Computed values

compound & system & method & remark & result \\
\hline
aqueous-phase Si–Cl scission of Si(OH)3-Cl by HF & explicit solvation by 3 extra waters, 1 molar etchant, direct channel, not via an adduct & PBE0-D3(BJ)/SMD//B3LYP-D4 & this method missed its lab check & Gibbs energy barrier at 25 °C (largest rise from the reactants or any minimum reached first) 49.0 kJ/mol; log10 of the Eyring rate per bond in s⁻¹ (25 °C, 1 mol/L of etchant) 4.2 \\
oxidation of Ge(SiH3)(OH)2-SiH3 (cluster representation of SiGe) at its Ge–Si bond by the aqueous H2O2/H3O⁺ system & microsolvated by 3 additional waters, 1 M etchant with its components preassociated, oxidation via a stepwise route & ωB97M-V/C-PCM//B3LYP-D4 & this method missed its lab check; ωB97M-V's barriers for Ge and SiGe are far above those from measured etch rates & Gibbs energy barrier at 25 °C (largest rise from the reactants or any minimum reached first) 79.5 kJ/mol; log10 of the Eyring rate per bond in s⁻¹ (25 °C, 1 mol/L of preassociated etchant) -1.1 \\
aqueous cleavage of the In-O bond of In(OH)2(H2O)-OSn(OH)3 (a cluster model of an oxide of In, Ga, Zn or Sn, such as IGZO or ITO) by acid hydrolysis with H3O⁺ & extra explicit H2O: 3, etchant: 1 mol/L, reaction type: hydrolysis & LC-ωPBE-D3(BJ)/SMD//B3LYP-D4 & this method missed its lab check; the metal has fewer neighbors than in many solids, so may react far more easily than its film; the metal may hold too few waters; ωB97M-V's barriers on metals are below measured ones; forms with a further bridge, which can be much lower, were left out & Gibbs energy barrier at 25 °C (largest rise from the reactants or any minimum reached first) 51.4 kJ/mol; log10 of the Eyring rate per bond in s⁻¹ (25 °C, 1 mol/L of etchant) 3.8 \\
the aqueous cleavage of the Ge-H bond of GeH(GeH3)2-H (a cluster model of germanium) by water (helped by NH3) & 3 further explicit waters, etchant at 1 mol/L, direct path with no adduct & ωB97M-V/C-PCM//B3LYP-D4 & this method missed its lab check; ωB97M-V's barriers for Ge and SiGe are far above those from measured etch rates & Gibbs energy barrier at 25 °C (largest rise from the reactants or any minimum reached first) 151.1 kJ/mol; log10 of the Eyring rate per bond in s⁻¹ (25 °C, 1 mol/L of etchant) -13.7 \\
Ge–H bond cleavage in the germanium cluster model GeH2(GeH3)-H by OH⁻ in aqueous solution & plus 3 explicit H2O, etchant conc. 1 M, proceeding directly with no adduct on a path other than the lowest found & DLPNO-CCSD(T)/CBS//B3LYP-D4 plus ωB97M-V/SMD solvation & this method missed its lab check; ωB97M-V's barriers for Ge and SiGe are far above those from measured etch rates & Gibbs energy barrier at 25 °C (largest rise from the reactants or any minimum reached first) 150.9 kJ/mol \\
the aqueous cleavage of the Si-O bond of Si(OSiH3)2(OH)-OSiH3 (a cluster model of SiO2) by water & 3 further explicit waters, in pure water, associative path & LC-ωPBE-D3(BJ)/SMD//B3LYP-D4 & this method missed its lab check & Gibbs energy barrier at 25 °C (largest rise from the reactants or any minimum reached first) 82.1 kJ/mol; log10 of the Eyring rate per bond in s⁻¹ (25 °C, in pure water) -1.6 \\
aqueous cleavage of the P-O bond of PO(OH)2-OPO(OH)2 (a cluster model of phosphosilicate glass) by F⁻ & 3 further explicit waters, etchant at 1 mol/L, an alternative to the lowest path found, dissociative path & ωB97M-V/SMD//B3LYP-D4 & this method missed its lab check; rough, as a constrained structure stands in for a saddle & Gibbs energy barrier at 25 °C (largest rise from the reactants or any minimum reached first) 112.0 kJ/mol \\
Si-H scission by F⁻(aq) (SiGe model cluster: Si(GeH3)F2-H) & 3 additional explicit H₂O, etchant at 1 mol L⁻¹, associative reaction path & ωB97M-V/SMD//B3LYP-D4 & this method missed its lab check & Gibbs energy barrier at 25 °C (largest rise from the reactants or any minimum reached first) 81.1 kJ/mol; log10 of the Eyring rate per bond in s⁻¹ (25 °C, 1 mol/L of etchant) -1.4; log10 of the second-order Eyring rate constant per bond in L mol⁻¹ s⁻¹ (25 °C, dilute limit) 0.8 \\